Simulation summary

yttrium iron carbide Y2FeC (Immm), biaxially strained by -1% in the (001) plane by GGA-PBEsol => longest distance from Fe to its first shell of neighbours 1.798 Å, strain normal to the (001) plane 1.150 %
Fe3Co4Pd3 (P3m1) by MACE-MPA-0 (machine-learned potential) (remark: without LO-TO splitting) => highest zone-center phonon 260 cm⁻¹
Sc6Ru3Pt2 (Immm) by r²SCAN => density 8.101 g/cm³, mean distance to the nearest neighbour 2.767 Å, lattice constant a 4.578 Å, lattice constant b 6.311 Å, lattice constant c 13.66 Å, mean distance from the Pt site to its 14 nearest neighbours 2.967 Å
NbRu4Al3 intermetallic (Cmmm), biaxially strained by -1.6% in the (100) plane by GGA-PBEsol => calculated band gap 0.00 eV
Lu2TiNbO7 (Cmcm) by r²SCAN (remark: doubtful) => electron effective mass 7.57 electron masses
AlB2-type ZrB2, under uniaxial strain of -3% in the [1-100] direction by r²SCAN => density of states within about 0.2 eV of the Fermi level 0.094 states/eV per atom, energy relative to the unstrained cell 16.65 meV/atom, uniaxial stress, positive in tension -17.74 GPa
MgZn3S3Se (Cm) by GGA-PBEsol => shear modulus (Hill average) 26.35 GPa, Young's modulus (Hill average) 70.08 GPa, Poisson's ratio (Hill average) 0.330, longitudinal speed of sound in a polycrystal 5.131 km/s, transverse speed of sound in a polycrystal 2.585 km/s
HgZn3STe3 (R3m), +1.5% biaxial strain in the (0001) plane by HSE => calculated smallest direct gap 0.630 eV